Calculated properties

crystal; space group; case; theory; remark; result; measured
VTi₅; No. 38; (010) facet; DFT-r2SCAN; -; adsorption energy of the undissociated CH₄ molecule with the r²SCAN meta-GGA -0.09 eV; -
pseudobrookite Ti₂MgO₅; -; (100) facet; r2SCAN+rVV10; -; surface energy σ 1.2 J/m²; -
Y₈Si₇O₂₈S; No. 8; -; r2SCAN0; -; net magnetization 0.0 Bohr magnetons per atom; -
Ir₆Sr₄O₁₉; No. 197; species: O2, start: crystal; DFT-PBEsol; -; "reaction energy for O₂ evolution 2.13 eV per molecule; relative mass loss Δm/m_0 for the first O₂ release step 1.3 %"; -
Zn₁₇ScLi; No. 160; -; r2SCAN+rVV10; -; compression modulus 91 GPa; -
AuCu₂Y₄Sb₈; No. 115; -; r2SCAN+rVV10; -; "D_calc 7.56 g/cm^3; E_compound − E_competing phases 23 meV/atom; E_coh 4.21 eV atom⁻¹; N(E_F) 0.29 per eV per atom"; -
Ru₂B₃; No. 194; (10-10) facet; DFT-r2SCAN; -; "adsorption energy of H₂O calculated with the r²SCAN functional -0.73 eV; adsorption energy of NH₃ calculated with the r²SCAN functional -1.53 eV; r2SCAN adsorption energy difference (H₂O minus NH₃) 0.796 eV"; -
InAg₆Mg₂; No. 136; -; DFT-r2SCAN; -; formation energy per atom -0.1 eV atom⁻¹; -
GaPd₃Li₄; No. 160; (0001) facet; DFT-r2SCAN; -; surface energy σ 0.8 J/m²; -
Ti₄BN₂; No. 63; dilute solid solution of zirconium; DFT-r2SCAN; -; "ΔH_sol(Zr) -0.15 eV; zirconium solution energy E_sol at saturation 0.19 eV; lattice volume change per dissolved zirconium atom 5.7 Å3"; -
BiSb₃Te₆; No. 166; I interstitial; the study of a defect (r2SCAN+rVV10, against HSE06's band edges); -; "E_form (mid-gap Fermi level, growth conditions favoring the defect) 3.05 eV; interstitial formation energy at mid-gap (elemental reference) 1.99 eV"; -
Cr₈Mg₃SbF₄₈; No. 2; -; r2SCAN+U+rVV10; -; compression modulus 24 GPa; -
LiNa₂Cl₃; No. 164; -; DFT-r2SCAN; -; volume 20 Å³ per atom; -
ZnBeS2; R3m; -; r2SCAN+U, scaled to measurement; -; r²SCAN+U emission energy E_em of Mn²⁺ 2.02 eV; -
Pb₃Th; No. 221; -; DFT-r2SCAN; -; net magnetization 0.0 Bohr magnetons per atom; -
VAl₇Cu₈O₁₆; No. 166; -; B3LYP; -; "site magnetic moment (max.) 1.54 Bohr magnetons; spontaneous magnetization 0.00 T; energetic preference for ferromagnetism over the lowest-lying alternative ordering -2 meV per magnetic atom"; -
TaLiO₃; No. 62; -; DFT-r2SCAN; -; "shear modulus μ 77 GPa; modulus of elasticity in tension 179 GPa"; "TaLiO3 (R3c): Young's modulus = 200 GPa (approximate value); TaLiO3 (trigonal, R3c): shear modulus = 92.02 GPa (298 K, Hill average of measured adiabatic single-crystal elastic constants)"
AlZn₂AgS₄; No. 121; -; a search for surface states (r2SCAN); may differ on a face or cut of like energy; computed band gap of the surface at the semilocal level 2.19 eV; -
IrCa₂; No. 140; -; DFT-r2SCAN; -; computed band gap 0.0 eV; -
FeZnLa₂O₆; No. 12; (111) facet; DFT-r2SCAN; on (111), N next to Fe and La, H to O; r²SCAN co-adsorption energy of adjacent NH₃ fragments -0.20 eV; -
Ru₃Ba₂O₈; No. 12; -; DFT-HSE06; -; computed direct gap E_g^dir 1.95 eV; -
BaGeTeO₆; No. 188; (10-12) facet; DFT-r2SCAN; may be polar; surface energy σ 0.9 J/m²; -
PdCoZr₄; No. 124; -; DFT-r2SCAN; -; "D_calc 7.64 g/cm^3; E_compound − E_competing phases 19 meV/atom; E_coh 5.60 eV atom⁻¹; N(E_F) 1.07 per eV per atom"; -
Rb2Al2Sb3; Pbca; -; r2SCAN+rVV10; -; compression modulus 23 GPa; -
Ru₁₉Th₅P₁₂; No. 189; (10-10) facet; RPBE; -; RPBE-calculated hydrogen adsorption energy ΔE_H* -0.913 eV; -
Ga₆Ca₅O₁₄; No. 36; -; DFT-r2SCAN; -; formation energy per atom -2.6 eV atom⁻¹; -
Cu₄Sc₃Si₄; No. 71; -; r2SCAN+rVV10; -; "shear modulus μ 92 GPa; modulus of elasticity in tension 223 GPa"; -
TlSc11Al12N24; Pm; -; DFT-r2SCAN; -; net magnetization 0.0 Bohr magnetons per atom; -
Zr₁₀Si₃Sb₃; No. 189; -; revTPSS; -; "D_calc 6.88 g/cm^3; N(E_F) 0.63 per eV per atom"; -
BaCu2Ga2; C2/m; -; DFT-r2SCAN; -; net magnetization 0.0 Bohr magnetons per atom; -
CoMgGe₂O₆; No. 15; -; r2SCAN+U; -; formation energy per atom -2.1 eV atom⁻¹; -
Zr4AlC2; Cmcm; dilute B solute; DFT-r2SCAN; -; "C-site substitutional solution enthalpy of B -0.88 eV; heat of solution of boron on the carbon sublattice at the solubility limit 0.61 eV; B_C defect relaxation volume ΔV_rel 4.1 Å3"; -